Simulation summary

Q: What does DFT-r2SCAN give for anatase TiO2 (I41/amd) with Ce/(Ce+Ti) = 3.12% (9.1×10²⁰ cm⁻³) (neutral dopants arranged periodically, fixed undoped r2SCAN cell, without spin-orbit interaction) (remark: not checked against measurements)?
A: The electron–dopant coupling strength (RMS matrix element × cell volume, Δk = 0.66 Å⁻¹, 0.12 eV from the CB edge) is 71 eV Å³.

Q: What does TASK on r2SCAN geometries give for InGaZnO4 (R3m) with Ce on 11.1% of the Zn sites (1.4×10²¹ cm⁻³) (crystal with Ga and Zn in separate layers, periodic array of neutral dopants, at the undoped r2SCAN lattice, no spin-orbit coupling) (remark: not checked against measurements)?
A: The electron–dopant coupling strength (RMS matrix element × cell volume, Δk = 0.73 Å⁻¹, 1.51 eV from the CB edge) is 11 eV Å³.

Q: What does TASK on r2SCAN geometries give for P6_3mc ZnO with a substitutional Ca_Zn concentration of 5.9×10²⁰ cm⁻³ (1.39% of Zn sites) (neutral dopants arranged periodically, fixed undoped r2SCAN cell, without spin-orbit interaction) (remark: not checked against measurements)?
A: The electron–dopant coupling strength (RMS matrix element × cell volume, Δk = 0.40 Å⁻¹, 0.54 eV from the CB edge) is 59 eV Å³.

Task: estimate the TASK on r2SCAN geometries result for InGaZnO4 (R3m) with P on 11.1% of the Zn sites (1.4×10²¹ cm⁻³) (crystal with Ga and Zn in separate layers, periodic array of neutral dopants, at the undoped r2SCAN lattice, site symmetry m, no spin-orbit coupling) (remark: not checked against measurements; the host is distorted throughout the cell; another form is close in energy, and other methods may prefer it).
Answer: electron–dopant coupling strength (RMS matrix element × cell volume, Δk = 0.73 Å⁻¹, 1.51 eV from the CB edge) 29 eV Å³

Task: estimate the DFT-r2SCAN result for Si_Ge-doped rutile-type GeO2 (P42/mnm) at 4.17% Ge-site occupancy (1.5×10^21 cm^-3) (neutral dopants arranged periodically, fixed undoped r2SCAN cell, without spin-orbit interaction) (remark: not checked against measurements).
Answer: electron–dopant coupling strength (RMS matrix element × cell volume, Δk = 0.73 Å⁻¹, 1.54 eV from the CB edge) 39 eV Å³